{"compound": "Mg4Au4GaHg3", "space_group": "P-43m", "method": "DFT (PBEsol)", "formation energy [eV per atom]": -0.32}
{"compound": "Al5PAs4", "space_group": "I-4m2", "method": "DFT (PBEsol)", "formation energy [eV per atom]": -0.46}
{"compound": "Sc2PdCu", "space_group": "P4/mmm", "method": "HSE06 hybrid DFT", "formation energy [eV per atom]": -0.67}
{"compound": "Al7N2P4As", "space_group": "R3m", "method": "MACE-MPA-0 (machine-learned potential)", "formation energy [eV per atom]": -0.59}
{"compound": "HfZr2WN4", "space_group": "P2/m", "method": "rMS-RPBEl", "remark": "doubtful: it includes the strain energy of another functional's geometry", "formation energy [eV per atom]": -1.14}
{"compound": "CsKNa2C4", "space_group": "Pmm2", "method": "rMS-RPBEl", "formation energy [eV per atom]": 0.16}
{"compound": "TaAu3Zn2", "space_group": "P4/mmm", "method": "vdW-DF-C09", "remark": "doubtful: it includes the strain energy of another functional's geometry", "formation energy [eV per atom]": -0.19}
{"compound": "MgLaCuAu", "space_group": "R3m", "method": "WC", "formation energy [eV per atom]": -0.45}
{"compound": "Ga3InNAs3", "space_group": "Amm2", "method": "BEEF-vdW", "formation energy [eV per atom]": -0.02}
{"compound": "Ti2PtAl5", "space_group": "Cmmm", "method": "rev-vdW-DF2", "formation energy [eV per atom]": -0.64}
{"compound": "ZrSn2SSe5", "space_group": "P3m1", "method": "r2SCAN meta-GGA", "remark": "doubtful: it includes the strain energy of another functional's geometry", "formation energy [eV per atom]": -0.84}
{"compound": "LaGaSe2", "space_group": "Pmn21", "method": "TM", "formation energy [eV per atom]": -1.44}
{"compound": "SrSc2In3", "space_group": "P4/mmm", "method": "TM", "remark": "doubtful: it includes the strain energy of another functional's geometry", "formation energy [eV per atom]": -0.45}
{"compound": "HfRhPdSn", "space_group": "F-43m", "method": "r2SCAN meta-GGA", "formation energy [eV per atom]": -0.74}
{"compound": "Sr2HgO2Br2", "space_group": "C2/m", "method": "DFT (PBEsol)", "formation energy [eV per atom]": -2.05}
{"compound": "TaRhPtCu", "space_group": "F-43m", "method": "r²SCAN+rVV10", "formation energy [eV per atom]": -0.45}
{"compound": "Hf2ZrTiS8", "space_group": "Pm", "method": "vdW-DF", "formation energy [eV per atom]": -1.76}
{"compound": "HfAg3S4", "space_group": "P-43m", "method": "SCAN", "remark": "doubtful: it includes the strain energy of another functional's geometry", "formation energy [eV per atom]": -0.61}
{"compound": "Y2IrSi", "space_group": "Amm2", "method": "rev-vdW-DF2", "formation energy [eV per atom]": -0.86}
{"compound": "Zn6SeTe3S2", "space_group": "C2", "method": "DFT-LDA", "remark": "doubtful: it includes the strain energy of another functional's geometry", "formation energy [eV per atom]": -0.27}
{"compound": "CsRb2Cl3", "space_group": "P-3m1", "method": "PET-MAD-S 1.6 (machine-learned potential)", "formation energy [eV per atom]": -2.25}
{"compound": "NbPd2Al3", "space_group": "P4/mmm", "method": "HSE06 hybrid DFT", "remark": "doubtful: it includes the strain energy of another functional's geometry", "formation energy [eV per atom]": -0.83}
{"compound": "TaZrVN3", "space_group": "P3", "method": "DFT (PBEsol)", "formation energy [eV per atom]": -1.30}
{"compound": "LaW2Al4", "space_group": "I4/mmm", "method": "DFT (PBEsol)", "formation energy [eV per atom]": -0.21}
{"compound": "Sr2AgGa3", "space_group": "Pmm2", "method": "PET-OMAD-S (machine-learned potential)", "formation energy [eV per atom]": -0.43}
{"compound": "Nb4CN3", "space_group": "Amm2", "method": "r²SCAN+SOC", "formation energy [eV per atom]": -1.09}
{"compound": "Sn2Si", "space_group": "P3m1", "method": "PET-MAD-S 1.6 (machine-learned potential)", "formation energy [eV per atom]": 0.15}
{"compound": "Ra3Sr3S5O", "space_group": "Cm", "method": "r2SCAN meta-GGA", "formation energy [eV per atom]": -2.36}
{"compound": "SrZrO3", "space_group": "R-3", "method": "DFT-LDA", "remark": "doubtful: it includes the strain energy of another functional's geometry", "formation energy [eV per atom]": -3.60, "measured": "SrZrO3 (Pnma): formation enthalpy -1767.3 kJ/mol (298 K)"}
{"compound": "Mg6In2N", "space_group": "P4/mmm", "method": "TM", "formation energy [eV per atom]": -0.26}
{"compound": "SrAgCuGe2", "space_group": "I-4m2", "method": "revTPSS", "formation energy [eV per atom]": -0.36}
{"compound": "AlAg2InO4", "space_group": "P-3m1", "method": "SCAN", "remark": "doubtful: it includes the strain energy of another functional's geometry", "formation energy [eV per atom]": -1.66}